At the HSE06 on r2SCAN geometries level, an O atom (bonded to 1 In, 2 Ga and 1 Zn at 1.94 to 2.25 Å) in amorphous In-Ga-Zn oxide (In:Ga:Zn = 3:1:1) (defect-free, quenched sample 1) (remark: such values missed their lab check; a learned potential made the glass) shows a nuclear quadrupole coupling constant C_Q of ¹⁷O of 1.51 MHz.